polar Pca2₁ Hf$_{0.5}$Zr$_{0.5}$O$_2$ with cation-site Sc and anion-site H fractions of 6.25% and 3.12% respectively (σ = 0, Hf$_{15}$Zr$_{15}$Sc$_2$O$_{62}$H$_2$ SQS (one configuration), homogeneous P reversal through P4_2/nmc) was studied in HSE06 on r²SCAN+rVV10 geometries, where its computed band-gap energy (at the transition state) equals 5.64 eV. antipolar orthorhombic (Pbca) ZrO2 (clamped to the polar phase's (011) plane at +2% biaxial strain, in its own lowest orientation) was studied in LDA (remark: not checked against measurements), where its computed band-gap energy equals 3.76 eV. Within HSE06 on r²SCAN+rVV10 geometries, rock salt Al0.67Sc0.33N with Zn on 2.08% of the cation sites and Hf on 2.08% of the cation sites (stress-free, one quasi-random Al30Sc16HfZnN48 cell) (remark: this method missed its lab check) is found to have a computed band-gap energy (counting any defect levels) of 2.48 eV. Within HSE06 on r²SCAN+rVV10 geometries, wurtzite Al$_{0.67}$Sc$_{0.33}$N co-doped with Hf on 2.08% of cation sites and C on 2.08% of anion sites (no applied stress, one SQS realization with cell contents Al$_{31}$Sc$_{16}$HfCN$_{47}$) (remark: this method missed its lab check) is found to have a computed band-gap energy (counting any defect levels) of 3.84 eV. vacancy-compensated Sr-doped Pca2₁ ZrO$_2$, Sr on 6.25% of cation sites and vacancies on 3.12% of O sites (in-plane cell vectors of the polar phase's (001) plane scaled by 0% biaxial strain, own orientation of lowest energy, one special quasi-random Zr$_{30}$Sr$_2$O$_{62}$ cell) was studied in r²SCAN+rVV10 (remark: not checked against measurements), where its computed band-gap energy (counting any defect levels) equals 3.94 eV. rutile TiO2 with 1 Y for Ti and 1 interstitial Li in 16 formula units (lowest arrangement found, stress-free, space group P1) was studied in HSE06 on r²SCAN+rVV10 geometries (remark: not checked against measurements; the rutile cell can't hold a distortion that may lower it), where its computed band-gap energy equals 3.56 eV. Within HSE06 on r²SCAN+rVV10 geometries, polar orthorhombic (Pca21) ZrO2 with uncompensated vacancies on 1.56% of the O sites (clamped to the polar phase's (001) plane at -2% biaxial strain, in its own lowest orientation, Zr32O63 cell) (remark: not checked against measurements) is found to have a computed band-gap energy (counting any defect levels) of 2.30 eV. Within PBEsol, Er-doped antipolar orthorhombic Pbca ZrO$_2$ with 6.25% Er on the cation sites and 1.56% charge-compensating O vacancies on the O sites (in-plane cell vectors of the polar phase's (001) plane scaled by -2% biaxial strain, own orientation of lowest energy, one special quasi-random Zr$_{30}$Er$_2$O$_{63}$ cell) (remark: not checked against measurements; 4f levels left out) is found to have a computed band-gap energy (counting any defect levels) of 3.43 eV. Within rev-vdW-DF2 with spin-orbit coupling, a bilayer of WSiGeN4 (N-Ge-N-W-N-Si-N from the bottom) on WSiGeN4 (N-Si-N-W-N-Ge-N from the bottom) in AbBcBbA BcCaCcB stacking (site order: bottom to top, uppercase = anion) (remark: not checked against measurements) is found to have a computed band-gap energy of 1.48 eV. the 180° DW on (110) in o-Hf$_{0.75}$Zr$_{0.25}$O$_2$ (Pca21) (with the tetragonal pattern reversed and the polar layers in register, cations ordered with one Zr in each 12-atom cell) was studied in HSE06 on r²SCAN+rVV10 geometries (remark: not checked against measurements), where its computed band-gap energy (of a single domain, on the supercell's k-mesh) equals 5.83 eV, its computed band-gap energy (with the walls, on the supercell's k-mesh) equals 5.85 eV, its upward shift of the valence band top from its single-domain position equals -0.02 eV and its CBM relative to the single-domain CBM equals 0.00 eV. Ge-Ce co-doped m-ZrO$_2$ (P21/c), 3.12 cat% Ge and 3.12 cat% Ce (no applied stress, one SQS realization with cell contents Zr$_{30}$GeCeO$_{64}$) was studied in r²SCAN (remark: not checked against measurements), where its computed band-gap energy (counting any defect levels) equals 2.47 eV. wurtzite ZnS with Ca on 33.3% of the cation sites (stress-free, one quasi-random Zn32Ca16S48 cell, uniform polarization reversal through the layered hexagonal structure) was studied in HSE06 on r²SCAN+rVV10 geometries, where its computed band-gap energy (at the transition state) equals 2.94 eV.